DFT results

CoCuNi2 in P2/m; r2SCAN meta-GGA; formation energy referenced to the R-3m phases of CoNi3 and CoCu3 47.14 meV atom⁻¹; Poisson's ratio from the Hill-averaged bulk and shear moduli 0.320; longitudinal sound velocity v_l (polycrystalline) 5.805 km s⁻¹; transverse wave speed c_T in a polycrystalline solid 2.986 km s⁻¹; Debye temperature derived from elastic moduli 450.4 K